When a regular Si-Si bond with added NH near the interface of Si4O5N2 on Si(001) (0.1 angstroms inside the Si4O5N2 (amorphous) from interface 2) is calculated with HSE (remark: one site in one model; a lower state of another sort isn't counted; a lower structure may be missing; the passivant doesn't stay bonded at the defect; the defect moves or rebonds away from this site; not checked against measurements), the passivation energy with atoms taken from or released to N2 and H2 molecules, EF at mid-gap of Si (negative exothermic) is -1.23 eV and the reaction energy for defect + NH3 → passivated defect + H2 (negative if exothermic), Fermi level at midgap of Si is -0.12 eV.

When a Si dangling bond (backed by two C and one N) with added NH2 near the interface of nitrided SiO2 on 4H-SiC(11-20) (0.7 Å into the 4H-SiC from interface 1) is calculated with HISS (remark: one site in one model; the site was built around H, so may be tight; a lower structure may be missing; its depth differs with its charge; not checked against measurements), the passivation reaction energy (negative if exothermic) exchanging atoms with N2 molecules and H2 molecules (Fermi level at mid-gap of 4H-SiC) is -3.25 eV and the energy of passivation by NH3 with release of 1/2 H2 (exothermic if negative), Fermi level at mid-gap of 4H-SiC is -2.03 eV.

When an O vacancy with added NH near the interface of Al2O3 on Al0.25Ga0.75N(0001) (amorphous Al2O3 on Al0.25Ga0.75N(0001) (Ga face), interface no. 1, 0.8 Å from the interface into the Al2O3) is calculated with r²SCAN (remark: one site in one model; a nearby site is lower; a lower state of another sort isn't counted; a lower structure may be missing; not checked against measurements), the energy of the passivation reaction with N2 and H2 molecules as atom reservoirs, Fermi level at the mid-gap of Al0.25Ga0.75N, exothermic < 0 is -1.93 eV and the passivation reaction energy (negative if exothermic) from NH3, releasing H2 (Fermi level at mid-gap of Al0.25Ga0.75N) is -0.94 eV.

When an As dangling bond backed by one each of As, Ga and In, with a NH2 group added, near the interface of Al2O3 on As-terminated In0.5Ga0.5As(001) (in In0.5Ga0.5As, 1.3 Å from the lower As-terminated In0.5Ga0.5As(001)/Al2O3 interface (no. 2)) is calculated with HISS (remark: one site in one model; the site was built around H, so may be tight; a lower structure may be missing; the passivant also bonds to other atoms; its depth differs with its charge; not checked against measurements), the energy of the passivation reaction with N2 and H2 molecules as atom reservoirs, Fermi level at the mid-gap of In0.5Ga0.5As, exothermic < 0 is -1.09 eV and the passivation ΔE (exothermic negative) for reaction with NH3 giving off 1/2 H2, Fermi level at gap center of In0.5Ga0.5As is 0.14 eV.

When V_O with NH added, near the amorphous HfO2/amorphous In2O3 interface (2.0 angstroms inside the HfO2 (amorphous) from interface 1) is calculated with HSE (remark: one site in one model; a lower state of another sort isn't counted; a lower structure may be missing; the passivant doesn't stay bonded at the defect; the defect moves or rebonds away from this site; a nearby site is lower; not checked against measurements), the passivation reaction energy (negative if exothermic) exchanging atoms with N2 molecules and H2 molecules, Fermi level at mid-gap of amorphous In2O3 is -0.99 eV and the ΔE_rxn for passivation from NH3 releasing H2 (exothermic negative), at mid-gap EF of amorphous In2O3 is 0.12 eV.